DFT results

Mn1 Nb1 Ti1 (I4mm) | r2SCAN meta-GGA | electric field gradient (EFG) V_zz at titanium nuclei: 0.33 ×10²¹ V/m² | asymmetry parameter η of the Ti EFG tensor: 0.00 | Ti NQCC (absolute value): 1.98 MHz | Ti NQR frequency ν_NQR (highest line): 0.424 MHz | electric field gradient (EFG) V_zz at niobium nuclei: 0.33 ×10²¹ V/m² | asymmetry parameter η of the Nb EFG tensor: 0.00